Q: What does PBEsol give for nitrogen diffusion along the CSL heterointerface of Mo(110) and Ti(0001) (near-coincidence match 15:14, rotated through 0.4°, Ti layer strained in plane by 1.4% and -0.6%) (remark: the same calculation in r2SCAN missed its lab check; an idealized interface; metastable, as the host can rebuild around the defect; a lower structure of the clean boundary exists)?
A: The ΔE_sub of N relative to the most stable N state there is 2.98 eV.

Q: What does PBEsol give for N diffusion along the Σ3 (112)[1-10] symmetric tilt grain boundary in bcc Ta (remark: the same calculation in r2SCAN missed its lab check)?
A: The ΔE_sub of N relative to the most stable N state there is 2.90 eV and the relative stability of the N interstitial (energy above the lowest-energy N state there) is 0.00 eV.